| Crystal | Symmetry | Case | experimental value | Functional | Result |
|---|---|---|---|---|---|
| Ba4Zn3Al | Pmm2 | (100) surface | - | r2SCAN | adsorption energy of whole NH3 in r2SCAN -0.62 eV |
| Ag2CdSnSe4 | Pm | - | Ag2CdSnSe4 (orthorhombic, Cmc21): density 5.821 g/cm³ (X-ray density) | r2SCAN+rVV10 | density 5.72 g/cm³; energy above competing phases 65 meV/atom; cohesive energy 3.07 eV/atom; states at Fermi level 0.05 per eV per atom |
| Zr4Tl2S | C2/m | - | - | r2SCAN | energy of formation -0.62 eV per atom |
| Pb2ZrTiO6 | P4mm | (101) surface | - | r2SCAN+rVV10 | surface energy 1.28 J/m² |
| tetragonal perovskite strontium hafnate | - | - | - | r2SCAN | electronic permittivity by r2SCAN 4.09 |
| PbZrO4 | I4_1/a | (101) face | - | r2SCAN+rVV10 | surface energy 1.36 J/m² |
| majindeite (Mg2Mo3O8) | - | - | - | r2SCAN | computed band gap 1.99 eV |
| Cd5SeS4 | R3m | (01-120) face | - | band alignment in G0W0 (on r2SCAN's bands) | ionisation energy by G0W0 at the most stable face 6.89 eV; electron affinity by G0W0 4.91 eV |